Computed values

formula  space group  system  theory  result  lab value
CoMo3Ti4  R-3m  (01-12) face  r²SCAN  specific surface energy 2.4 J m-2  -
alpha-lithium gallate  -  -  DD-r²SCANH with spin-orbit coupling  calculated energy band gap 7.5 eV  LiGaO2 (Pna21): band gap 5.2 eV
Ni3GeN  Cmcm  -  GGA-PBEsol  net magnetization 0.0 μ_B/atom  -
TiCu2O3  P63/mmc  -  HSE  volume 26 Å³ per atom  -
Zn3Tl2S4  Ibam  -  r²SCAN  ρ 5.88 g/cm^3; energy relative to competing phases 66 meV atom⁻¹; cohesive energy Ec 2.99 eV per atom  -
AlPd5Ni4Ti2  P4/mmm  (100) face, no spin  r²SCAN  specific surface energy 2.2 J m-2  -
IrBaSi3  I4mm  -  r²SCAN  net magnetization 0.0 μ_B/atom  -
ZnCdTe2  R3m  (11-20) face  r²SCAN+rVV10  ionization potential (IP) 5.5 eV  -